Q: What does HSE give for barium zinc pyrovanadate (BaZnV2O7) (space group P21/c)?
A: The calculated bandgap energy is 4.74 eV.